rhombohedral WCo(11-20) surface (space group No. 166) (6.7 Å film) was studied in DFT-PBEsol, where its vacuum work function equals 4.3 eV.
Within DFT-r2SCAN, monoclinic Au<sub>8</sub>Zn<sub>2</sub>Sn (space group No. 12) is found to have an atomic volume of 18 Å^3/atom.